Computed values

We ran r2SCAN+U on Mg2 Ni4 O8 Pt1 (No. 139) and found that its site magnetic moment (max.) is 1.67 μB, its magnetization is 0.00 T and its energy of the lowest non-ferromagnetic order relative to the ferromagnetic state is -106 meV per magnetic atom.
When Ba2BiH (P4/nmm) is calculated with r2SCAN meta-GGA, the calculated density is 6.03 g cm⁻³, the energy relative to competing phases is -40 meV atom⁻¹ and the atomization energy per atom is 3.20 eV atom⁻¹.
We ran r2SCAN meta-GGA on Li2 Rh4 Sn3 (No. 166) and found that its calculated density is 8.82 g cm⁻³, its energy relative to competing phases is 44 meV atom⁻¹, its atomization energy per atom is 4.36 eV atom⁻¹ and its total DOS at the Fermi energy is 0.52 per eV per atom.
When F1 Mn1 Na2 O3 Sc1 (No. 160) is calculated with r2SCAN+U, the enthalpy of formation is -2.8 eV atom⁻¹.
We ran GGA-PBE on Be1 Gd1 Rh1 (No. 62) and found that its enthalpy of formation is -0.5 eV atom⁻¹.
When LiNi3O4 (I4122) is calculated with HSE06 hybrid DFT, the site magnetic moment (max.) is 1.68 μB and the magnetization is 0.17 T.
When U5IrBi3 (P63/mcm) is calculated with GGA-PBE, the calculated density is 14.06 g cm⁻³, the energy relative to competing phases is 103 meV atom⁻¹, the atomization energy per atom is 5.16 eV atom⁻¹ and the total DOS at the Fermi energy is 2.72 per eV per atom.
When RbBaPS4 (Pnma) is calculated with r2SCAN meta-GGA, the ε_elec from r2SCAN is 3.92.
When Na2 Ni1 O2 (No. 12) is calculated with r2SCAN+rVV10, the enthalpy of formation is -1.4 eV atom⁻¹.
We ran r2SCAN+rVV10 on Ag2 P1 Se4 Tl1 (No. 121) and found that its cell volume per atom is 25 Å³/atom.
We ran r2SCAN+rVV10 on F1 K2 Nb1 O3 (No. 107) and found that its calculated density is 3.74 g cm⁻³, its energy relative to competing phases is 4 meV atom⁻¹ and its atomization energy per atom is 5.45 eV atom⁻¹.
As measured, FeBe2 (P63/mmc) has a density of 4.632 g/cm³ (X-ray density). We ran GGA-PBE on FeBe2 (P-62m) and found that its calculated density is 4.89 g cm⁻³, its energy relative to competing phases is 137 meV atom⁻¹, its atomization energy per atom is 4.26 eV atom⁻¹ and its total DOS at the Fermi energy is 0.23 per eV per atom.